Simulation summary

formula & symmetry & expt. & method & result \\
\hline
Ba$_{2}$Ga$_{2}$Sn$_{3}$ & C2/m & - & r2SCAN & formation energy -0.56 eV per atom \\
MnPt$_{6}$Cu$_{5}$ & P2/m & - & r2SCAN & magnitude of the Mn spin magnetic moment with spin-orbit coupling 3.90 μ_B \\
CsGa$_{7}$ & R$\bar{3}$m & - & r2SCAN & rigidity modulus 25.5 GPa; Young modulus 64.0 GPa; Poisson's coefficient ν 0.26; crystal density 5.60 g/cc; bulk modulus 43.9 GPa; universal anisotropy index A^U 0.64 \\
Sc$_{2}$AuSi & Amm2 & - & r2SCAN & formation energy -0.84 eV per atom \\
Nb$_{3}$Se$_{4}$ & P6$_{3}$/m & band gap 0 eV (Nb3Te4 type, a metal, no gap) & HSE06 & calculated band gap E$_{g}$ 0.00 eV \\
CaAg$_{2}$GaS$_{4}$ & I$\bar{4}$2m & - & r2SCAN & mean atomic volume 20.9 Å3/atom \\
KRaTaS4 & P21/m & - & r2SCAN+rVV10 & energy offset between the first and second valence bands 0.00 eV \\
RbTl$_{2}$InBr$_{4}$ & P2/m & - & r2SCAN+rVV10 & electric field gradient V$_{zz}$ at Rb -0.33 ×10²¹ V/m²; Rb quadrupolar asymmetry parameter η$_{Q}$ 0.90; magnitude of the Rb quadrupole coupling constant 1.06 MHz; highest ν$_{NQR}$(Rb) 0.599 MHz; electric field gradient V$_{zz}$ at In -0.27 ×10²¹ V/m²; In quadrupolar asymmetry parameter η$_{Q}$ 0.50 \\
Ba2BiScO5 & Cmc21 & - & r2SCAN shifted to the HSE06 gap & photon energy at which the direct absorption coefficient reaches 1 μm⁻¹ 3.51 eV; calculated onset–gap separation (E$_{onset}$ − E$_{gap}$) 0.44 eV; photon energy at which the direct absorption coefficient reaches 10 μm⁻¹ 4.48 eV; direct absorption coefficient at 589 nm 0.00 per μm; ideal solar cell efficiency η (thickness L = 0.5 μm, direct absorption) 1.1 % \\
La$_{4}$Pt$_{7}$ & C222 & - & r2SCAN & formation energy -1.19 eV per atom \\
ZnP$_{2}$S$_{6}$ & C2/c & - & r2SCAN & n(Zn 3d) per atom summed over filled states 10; zinc 3d band centre (filled states only, valence band top at zero) -6.37 eV; n(P 3p) per atom summed over filled states 2.8; n(S 3p) per atom summed over filled states 4.6; sulfur 3p band centre (filled states only, valence band top at zero) -2.64 eV \\
CaCu$_{3}$Se$_{3}$ & R$\bar{3}$ & - & HSE06 & calculated band gap E$_{g}$ 0.00 eV \\